Calculated properties

| Compound | Symmetry | System | Theory | Average Bader charge of 3 Hf atoms 3.4 Å from the defect center [e] | Average Bader charge of 2 Hf atoms 3.5 Å from the defect center [e] | Q_O (Bader, single atom at r = 3.6 Å from the defect centre) [e] | Q_Hf (Bader, single atom at r = 3.9 Å from the defect centre) [e] | Q_O (Bader, single atom at r = 4.6 Å from the defect centre) [e] |
|---|---|---|---|---|---|---|---|---|
| monoclinic hafnium dioxide | P2_1/c | Ag substituting for Hf, charge state -3 | r2SCAN | 2.64 | 2.63 | -1.29 | 2.60 | -1.36 |